First-principles data

## reactant complex of the gas-phase protolysis TaH3Cp2 + HCl → TaH3CpCl + CpH, S = 0
ωB97X-D3(BJ) results
entropy at 298 K and 1 bar relative to the separated reactants: -130.2 J/(mol K)
total Hirshfeld charge on the first reactant's atoms: 0.08 e

## cleavage of the Si–O bond by aqueous OH⁻ in the Si(OSiH3)(OH)2-OSiH3 cluster model of SiO2, no additional explicit H2O molecules, 1 mol/L etchant, associative route
r²SCAN-D4/SMD//B3LYP-D4 results
remark: this method missed its lab check; with so few waters the barrier may be far off
Gibbs energy barrier at 25 °C (largest rise from the reactants or any minimum reached first): 58.6 kJ/mol
log10 of the Eyring rate per bond in s⁻¹ (25 °C, 1 mol/L of etchant): 2.5

## amorphous In-Ga-Zn-O (In:Ga:Zn = 2:3:1), In atom (neighbours O at 2.09, 2.13, 2.16 and 2.45 Å; H at 1.74 Å; nearest metal Zn at 3.29 Å; 1.74 Å from the defect) at interstitial H (charge -1; as H on metal; nearest metals In at 1.7 Å, Zn at 2.7 Å, Zn at 2.9 Å, Ga at 3.3 Å and Ga at 3.8 Å)
LAK on r²SCAN geometries results
remark: such values missed their lab check, which had only other elements; a learned potential made the glass; usually not the lowest form at this charge; includes a lasting rearrangement of the glass
quadrupole coupling C_Q of ¹¹⁵In: -379 MHz
field-gradient asymmetry η: 0.18

## the reaction Ni(iPr-amd)2* → Ni(CH3CH(CH3)NC(CH3)NC(CH3)CH3)(iPr-amd)* + H* on Al/Ni-terminated NiAl(110) precovered with 0.6 iPr-amd per nm², 1.64 nm² cell, iPr-amd: N,N'-diisopropylacetamidinate
harmonic transition-state theory on optB88-vdW//rev-vdW-DF2 results
remark: the same calculation in rev-vdW-DF2 missed its lab check on clean surfaces' barriers; the layer rearranges into a higher form than its reference, and a lower one may exist; may be too fast, as any rise to the separated fragments isn't counted
log10 of the forward rate constant in s⁻¹ (200 °C): -0.8
log10 of the forward rate constant in s⁻¹ (300 °C): 1.7
log10 of the forward rate constant in s⁻¹ (400 °C): 3.5

## Al at the coincidence interface of Ru(0001) with Si-terminated 3C-SiC(111), one solute atom per 0.76 nm², matched at 4:3 surface cells, rotated by 30°, SiC strained by 1.4% and 1.4%
DFT-r2SCAN results
remark: not checked against measurements; an idealized interface, with no sites tried inside the SiC; a lower, rearranged form on a fracture surface isn't counted
free-surface segregation energy from a substitutional site in bulk Ru (negative if bound) (solute on the Ru fracture surface): -1.05 eV

## AlN, Be_Al–Ti_Al pair, charge -1, spin 1/2, about Cs symmetry, nucleus: N with 3 Al at 1.87 Å and 1 Ti at 2.14 Å, 2.14 Å from the atom with the most spin
DFT-HSE06 results
principal ¹⁴N hyperfine value (smallest in size): -0.97 MHz
principal ¹⁴N hyperfine value (middle in size): -4.08 MHz
principal ¹⁴N hyperfine value (largest in size): -4.28 MHz
core-polarization part of the isotropic ¹⁴N hyperfine coupling: -0.22 MHz

## diffusion of the Ni self-interstitial along the coincidence interface of Pnma NiSi(010) with Ta-terminated WC-type TaN(0001), 5:19 coincidence cell, rotation angle 7.4°, TaN strained by 3.5% and -3%
DFT-r2SCAN results
remark: this method missed its lab check; an idealized interface; the defect's lowest form includes an antisite, and might come apart
segregation energy from the same defect in bulk NiSi (negative if bound): -1.27 eV

## Zn4SeS3 (P-43m), As_i defect, ordered phase of the alloy
r²SCAN with HSE06 band edges results
remark: a lower state may be missing; the host's gap may be too narrow
transition level above valence band (+1/0): 1.30 eV
transition level below conduction band (+1/0): 1.74 eV
transition level above valence band (0/-1): 2.14 eV
transition level below conduction band (0/-1): 0.89 eV